DFT results

Within DFT-r2SCAN, LiY2C3O9F in P-6m2 is found to have a mean electronic relative permittivity of 3.008, a long-wavelength refractive index (mean over directions) of 1.734 and a birefringence (extraordinary less ordinary index) of -0.185.
cubic perovskite barium zirconium oxide (-2% uniaxial strain parallel to [001]) was studied in DFT (LDA), where its mean electronic relative permittivity equals 4.921, its long-wavelength refractive index (mean over directions) equals 2.218 and its birefringence (extraordinary less ordinary index) equals 0.009. Measurements on unstrained BaZrO3 (Pm-3m) find an electronic permittivity of 4.